DFT results

PET-OMat-S (machine-learned potential) predicts that BaSn2Te3 (C2/c) has a formation energy of -0.75 eV per atom.

DFT (PBEsol) predicts that Hf5ScRu4Ni2 (I4/mmm) has a formation energy of -0.62 eV per atom.

DFT (PBEsol) gives HfTi3Mn2 (P4/mmm) a formation energy of -0.17 eV per atom.

rVV10 gives V2Sn2S5Se3 (Cm) a formation energy of -0.57 eV per atom.

DFT-LDA gives Mg3S2Se (Cm) (remark: doubtful: it includes the strain energy of another functional's geometry) a formation energy of -1.44 eV per atom.

DFT (PBEsol) gives Sr5CaHfO8 (Immm) a formation energy of -3.05 eV per atom.

rMS-RPBEl gives ScTi4Ir5 (P4/mmm) (remark: doubtful: it includes the strain energy of another functional's geometry) a formation energy of -0.89 eV per atom.

DFT (PBEsol) predicts that CrWB8 (Pmmm) has a formation energy of -0.24 eV per atom.

MACE-MPA-0 (machine-learned potential) predicts that SnNi2Se3 (P-3m1) has a formation energy of -0.32 eV per atom.

PET-OMAD-S (machine-learned potential) predicts that Si8C2Sn5Ge (Amm2) has a formation energy of 0.33 eV per atom.

WC gives HfTiPd4 (Cmmm) (remark: doubtful: it includes the strain energy of another functional's geometry) a formation energy of -0.73 eV per atom.

DFT (r2SCAN) gives RbLiGeF6 (P312) a formation energy of -2.97 eV per atom.

DFT (r2SCAN) gives Cd2ZnSSe2 (Cmc2_1) a formation energy of -0.82 eV per atom.

optB88-vdW predicts that HfIrSn (F-43m) (remark: doubtful: it includes the strain energy of another functional's geometry) has a formation energy of -0.65 eV per atom.

PET-OMAD-S (machine-learned potential) gives Rh2In3 (P-3m1) a formation energy of -0.39 eV per atom.

OFR2 gives Hf2FeCo3Ni3 (P1) (remark: doubtful: it includes the strain energy of another functional's geometry) a formation energy of -0.31 eV per atom.